Compound	Case	Functional	Remark	Result
the reaction CCCC* → CCC* + C* on Si-terminated CoSi2(111)	-	RPBE//rev-vdW-DF2	the surface itself rearranges; the saddle has no imaginary mode on a rigid slab	energy barrier for the surface reaction from the adsorbed initial state 1.87 eV
reaction Al(CH2CHCH2)(N(CH3)2)* → Al(N(CH3)2)* + CH2CHCH2* on Al/Rh-terminated RhAl(110)	-	RPBE//rev-vdW-DF2	-	energy barrier for the surface reaction from the adsorbed initial state 0.42 eV
dissociation of adsorbed HCHO into adsorbed CH2 and O on Mo/N-terminated β-Mo2N(001)	-	rev-vdW-DF2	this method missed its lab check	energy barrier for the surface reaction from the adsorbed initial state 1.04 eV; Ea,app (from the gas-phase reactant) -1.28 eV
surface reaction CH* → C* + H* over the Si-terminated (10-12) plane of TaSi2	-	r²SCAN+rVV10//rev-vdW-DF2	the same calculation in rev-vdW-DF2 missed its lab check; the surface itself rearranges	energy barrier for the surface reaction from the adsorbed initial state 1.59 eV
elementary step Mo(CH2CHCH2)4* + * → Mo(CH2CHCH2)3(CH2CHCH)* + H* on Mo(110)	-	r²SCAN+rVV10//rev-vdW-DF2	the same calculation in rev-vdW-DF2 missed its lab check; the barrier may be too low, as DFT didn't follow the whole path	energy barrier for the surface reaction from the adsorbed initial state 0.66 eV; Ea,app (from the gas-phase reactant) -2.29 eV
bond scission in Ta(NH2)F5* to give TaF5* and NH2* on the N-terminated ε-TaN(10-11) slab	-	rev-vdW-DF2	this method missed its lab check; a bond is so stretched that an adsorbate may be little more than its pieces; the barrier may be far too high, as the path may not begin at the reactant's lowest pose	energy barrier for the surface reaction from the adsorbed initial state 1.01 eV
CHCCC* → CHC* + C2* on Ru(0001)	-	optB88-vdW//rev-vdW-DF2	the same calculation in rev-vdW-DF2 missed its lab check	energy barrier for the surface reaction from the adsorbed initial state 1.34 eV
elementary step CH2CHCH* + * → CHCHCH* + H* on Cu(111)	-	RPBE//rev-vdW-DF2	-	energy barrier for the surface reaction from the adsorbed initial state 1.13 eV
reaction Ni(CH3NC(CH3)NCH2)(Me-amd)* → Ni(Me-amd)* + CH3NC(CH3)NCH2* on Ni-terminated δ-Ni2Si(100) (axes b < a < c)	Me-amd: N,N'-dimethylacetamidinate	RPBE//rev-vdW-DF2	-	energy barrier for the surface reaction from the adsorbed initial state 0.03 eV
O atom transfer from adsorbed MoOI to the Si-terminated (112) surface of tetragonal MoSi2, leaving MoI*	-	RPBE//rev-vdW-DF2	-	energy barrier for the surface reaction from the adsorbed initial state 1.07 eV
reaction cyclo[CH2CH2CH2CHCHCH]* → chd* + H* on Ru/Si-terminated CsCl-type RuSi(110)	chd: 1,3-cyclohexadiene	r²SCAN+rVV10//rev-vdW-DF2	the same calculation in rev-vdW-DF2 missed its lab check	energy barrier for the surface reaction from the adsorbed initial state 0.72 eV
reaction Cu(dmap)2* → Cu(CH3N(CH3)CH2C(CH3)O)(dmap)* + H* on Al-terminated θ-CuAl2(001) precovered with 1.1 dmap per nm²	1.83 nm² cell, dmap: 1-dimethylamino-2-propoxide	RPBE//rev-vdW-DF2	the surface itself rearranges	energy barrier for the surface reaction from the adsorbed initial state 1.60 eV; Ea,app (from the gas-phase reactant) -0.12 eV
surface reaction SiCl2I(a) → SiCl2(a) + I(a) on the Si termination of TiSi(210) (unit cell axes b < c < a)	-	RPBE//rev-vdW-DF2	the top lies below the separated reactants or products	energy barrier for the surface reaction from the adsorbed initial state 0.05 eV
loss of one I atom from adsorbed SiICH3 to the surface, forming SiCH3* and I*, on Si-terminated TiSi2 (C54) (111)	-	rev-vdW-DF2	this method missed its lab check	energy barrier for the surface reaction from the adsorbed initial state 0.32 eV
reaction AlH2(iPr-amd)* → AlH2* + iPr-amd* on Al/Ni-terminated NiAl(110)	iPr-amd: N,N'-diisopropylacetamidinate	optB88-vdW//rev-vdW-DF2	the same calculation in rev-vdW-DF2 missed its lab check; a much lower path may exist; further bonds break past the saddle	energy barrier for the surface reaction from the adsorbed initial state 2.85 eV; Ea,app (from the gas-phase reactant) 0.61 eV
*SiCl2F2 → *SiClF2 + *Cl on NiSi2(111) (Si-terminated)	-	rev-vdW-DF2	this method missed its lab check	energy barrier for the surface reaction from the adsorbed initial state 0.62 eV; Ea,app (from the gas-phase reactant) 0.30 eV
dissociation of adsorbed C2H4 into 2 adsorbed CH2 on the Al-terminated RuAl(100) surface	-	r²SCAN+rVV10//rev-vdW-DF2	the same calculation in rev-vdW-DF2 missed its lab check	energy barrier for the surface reaction from the adsorbed initial state 2.28 eV; Ea,app (from the gas-phase reactant) 1.46 eV
the reaction cyclo[CH(SiI)CHCHCHCH]* → (Cp)* + SiI* on Si-terminated PtSi(011) (axes b < a < c)	-	rev-vdW-DF2	this method missed its lab check	energy barrier for the surface reaction from the adsorbed initial state 0.68 eV
decomposition of adsorbed Si(CH3)(OC(CF3)(CHC(CF3)(O))) to adsorbed SiOC(CF3)(CHC(CF3)(O)) and adsorbed CH3 on Ir(111)	-	rev-vdW-DF2	this method missed its lab check	energy barrier for the surface reaction from the adsorbed initial state 1.27 eV
reaction Hacac* → acac* + H* on Al/Ir-terminated IrAl(110)	Hacac: acetylacetone (enol), acac: acetylacetonate	rev-vdW-DF2	this method missed its lab check	energy barrier for the surface reaction from the adsorbed initial state 0.27 eV; Ea,app (from the gas-phase reactant) -1.25 eV
Al(CH3CH(CH2)CH3)2I* dissociation to Al(CH3CH(CH2)CH3)I* + CH3CH(CH2)CH3* on the Al/Sc termination of Al3Sc(111)	-	r²SCAN+rVV10//rev-vdW-DF2	the same calculation in rev-vdW-DF2 missed its lab check; an adsorbate has partly split	energy barrier for the surface reaction from the adsorbed initial state 0.73 eV
fragmentation of adsorbed CH2NH into CH2 and NH adspecies on Al-terminated Al3Ta(110)	-	optB88-vdW//rev-vdW-DF2	the same calculation in rev-vdW-DF2 missed its lab check	energy barrier for the surface reaction from the adsorbed initial state 0.85 eV; Ea,app (from the gas-phase reactant) -0.73 eV
the reaction CHNH2* → NH2* + CH* on Rh(111)	-	optB88-vdW//rev-vdW-DF2	the same calculation in rev-vdW-DF2 missed its lab check	energy barrier for the surface reaction from the adsorbed initial state 1.02 eV
the reaction WO2(C2H5)Cl* → WO2(C2H4)Cl* + H* on W(110)	-	optB88-vdW//rev-vdW-DF2	the same calculation in rev-vdW-DF2 missed its lab check	energy barrier for the surface reaction from the adsorbed initial state 1.07 eV